Simulation summary

Within r²SCANh, Zn15RhO16 (space group Cm) is found to have a formation energy of -1.55 eV per atom.
Within r²SCAN+rVV10, a (0001)-oriented CuSr2O2Cl surface (space group R-3m) (remark: may be polar) is found to have a surface energy of 1.58 J/m².
Within DFT-r2SCAN, cubic Bi2Pt is found to have a shear modulus of 33 GPa and a Young's modulus of 90 GPa.
Bi2AgKO4 (space group C2/m) was studied in DFT-HSE06, where its calculated least direct gap equals 3.03 eV and its calculated band gap with spin-orbit coupling equals 2.78 eV.